Calculated properties

compound, system, functional, remark, mole fraction at the temperature giving a vapor pressure of 1 Torr
gaseous Ag2(thd)2(PEt3)2 in the saturated vapor over solid Ag2(thd)2(PEt3)2, "molecular crystal, space group P-1, 2 formula units per primitive cell", rev-vdW-DF2, "this method missed its lab check on differences between like compounds; melting and decomposition are ignored; this method overstates metal-organics' vapor pressures, on average over tenfold; a very soft mode may overstate the entropy and pressure; this functional's sublimation energies depend on the pseudopotentials", 7.4e-05
gaseous SnC2H6S in the saturated vapor over solid Sn3(Me)6S3, "molecular crystal, space group P21/c, 8 formula units per primitive cell", PBE0-D4//rev-vdW-DF2, "the same calculation in rev-vdW-DF2 missed its lab check on differences between like compounds; melting and decomposition are ignored; this method overstates metal-organics' vapor pressures, on average over tenfold", 2.6e-16
gaseous BiC4H10 in the saturated vapor over solid Bi2(Et)4, "molecular crystal, space group P21/c, 2 formula units per primitive cell", rev-vdW-DF2, "this method missed its lab check on differences between like compounds; melting and decomposition are ignored; this method overstates metal-organics' vapor pressures, on average over tenfold; this functional's sublimation energies depend on the pseudopotentials", 5.4e-09
gaseous HfC10H27N3Si in the saturated vapor over solid Hf2(C6H15NSi)2(NMe2)4 (C6H15NSi has SMILES CC(C)(C)[Si](C)(C)[N-2]), "molecular crystal, space group P21/c, 2 formula units per primitive cell", r2SCAN+rVV10//rev-vdW-DF2, the same calculation in rev-vdW-DF2 missed its lab check on differences between like compounds; melting and decomposition are ignored, 5.1e-26
gaseous MgC17H33NO3 in the saturated vapor over solid Mg2(thd)2(dmamp)2, "molecular crystal, space group P-1, 1 formula unit per primitive cell", PBE0-D4//rev-vdW-DF2, "the same calculation in rev-vdW-DF2 missed its lab check on differences between like compounds; melting and decomposition are ignored; this method overstates metal-organics' vapor pressures, on average over tenfold; a very soft mode may overstate the entropy and pressure", 3.3e-10